Computed values

| crystal | system | theory | remark | result |
|---|---|---|---|---|
| 4H-carborundum | O_{i}–Sc_{Si}, 4H polytype, charge +1, spin 1, on the quasi-cubic site of Si, about C1 symmetry, nucleus: C with 3 Si at 1.82 to 1.85 Å and 1 Sc at 2.08 Å, 3.58 Å from the atom with the most spin | PBEsol on HSE06 geometries | the ground state is unsure | A_iso(¹³C) 3.96 MHz; b(¹³C) (where A∥ = a + 2b) 7.04 MHz; net spin within the atom's Voronoi cell 0.142 electrons |
| cubic diamond (carbon) | V_{C}–Si_{C}, charge -1, spin 1/2, about C2h symmetry, nucleus: C with 4 C at 1.54 to 1.56 Å, 1.54 Å from the atom with the most spin, mean of 4 alike | r2SCAN on HSE06 geometries | in a test radical the isotropic part was over 25% off the all-electron value | A_iso(¹³C) -5.90 MHz; b(¹³C) (where A∥ = a + 2b) 0.59 MHz |